Simulation summary

Q: What does ωB97M-V//r²SCAN+rVV10 give for the reaction Si-H* + SiMe3Cl → Si-Cl* + SiHMe3 (ligand's swap with surface hydrogen) on Si(100)-(2×1):H, one H per surface dimer atom (1.18 nm² cell) (remark: not checked against measurements)?
A: The adsorption energy of the reactant before it reacts (negative values mean binding) is -0.39 eV, the E(separated products) − E(separated reactants) is 0.22 eV, the energy of the adsorbed products relative to the separated reactants, before desorption is -0.14 eV and the E$_{des}$ (product) is 0.36 eV.

Task: estimate the HSE06-D3(BJ)//r²SCAN+rVV10 with a ωB97M-V cluster correction result for the etch step (*O)3SiF + SF4(g) → (*O)2SiF2 + *OSF3 (SF4 breaking the Si-O back bond) on noncrystalline SiO$_2$ surface with 4.1 OH per 100 Å² (at the Si that starts bonded to F at 1.58, O at 1.60, O at 1.61 and O at 1.63 Å, whose 1.60 Å bond breaks, 1.45 nm² cell) (remark: not checked against measurements; one patch of a glass that a learned potential made; one site of one small amorphous model; the reference surface relaxed to a lower form; the surface is metastable, as it has a lower form).
Answer: ΔE$_{ads}$ prior to reaction (< 0 when bound) -0.52 eV and reaction energy from separated reactants to product 0.29 eV